Simulation summary

Calculations on Cd6S5Te in P3m1 with r²SCAN (remark: doubtful: it includes the strain energy of another functional's geometry) yield a formation energy of -0.73 eV atom⁻¹.
With GGA-PBEsol, we obtain for rhombohedral Ag5Ge2 in R-3m a formation energy of 0.13 eV atom⁻¹.
Calculations on monoclinic Y2Sc3N5 in C2/m with PET-OMat-S (machine-learned potential) yield a formation energy of -1.85 eV atom⁻¹.
Calculations on trigonal Nb2Se3Te in P3m1 with MACE-MPA-0 (machine-learned potential) (remark: doubtful: it includes the strain energy of another functional's geometry) yield a formation energy of -0.72 eV atom⁻¹.
Calculations on Re2MoO9 in Cmmm with PW91 yield a formation energy of -1.76 eV atom⁻¹.
With SCAN, we obtain for monoclinic hafnium zirconate in Pc (remark: doubtful: it includes the strain energy of another functional's geometry) a formation energy of -3.88 eV atom⁻¹.
With GGA-PBE, we obtain for MoRu2IrO8 in Cmm2 (remark: doubtful: it includes the strain energy of another functional's geometry) a formation energy of -1.18 eV atom⁻¹.
With MACE-MPA-0 (machine-learned potential), we obtain for PdPt3GeSi in Pmma a formation energy of -0.42 eV atom⁻¹.